rock-salt TaC in No. 225 by PBE => cell length a 4.479 Å, density 14.26 g/cm3, average distance from each atom to its closest neighbor 2.239 Å [observed: a = 4.45 Å, density = 14.53 g/cm³ (rock-salt (B1), X-ray diffraction)]